HfMoO4 [P21/c] by GGA-PBEsol => net moment 0.33 μB per atom
Fe2Ni [P-3m1] by LDA (VWN) => net moment 1.72 μB per atom
GdMn₂Sb₂ [No. 164], external pressure of 6 GPa by WC => net moment 2.55 μB per atom
ReSSe [No. 44] by r2SCAN meta-GGA => net moment 0.13 μB per atom